compound; case; method; shortest adsorbate–surface Zr–Ir distance [Å]; shortest adsorbate–surface N–Ir distance [Å]; maximum adsorption-induced Zr–N bond length change [Å]; maximum adsorption-induced C–N bond length change [Å]
Zr(NMe2)4 adsorbed on bare Ir(111); molecular adsorption, coverage 0.98 nm⁻²; r2SCAN+rVV10; 2.87; 2.12; 0.323; 0.023